Simulation summary

WC run on AuCoLi2Mg4 (space group R-3m, #166), (11-20)-oriented surface, 11.3 Å thick (remark: doubtful: it includes the strain energy of another functional's geometry) finished: surface energy σ = 1.14 J/m^2
PBEsol run on MnAu4 (space group I4/m), (110) surface, 13.7 Å film finished: surface energy σ = 1.44 J/m^2
PBE run on Pb3SSe2 (space group P-3m1, #164), (11-20)-oriented surface, 6.5 Å thick finished: surface energy σ = 0.51 J/m^2
PBEsol run on AsBrCd2 (space group P3m1, #156), (11-20)-oriented surface, 6.7 Å thick finished: surface energy σ = 0.21 J/m^2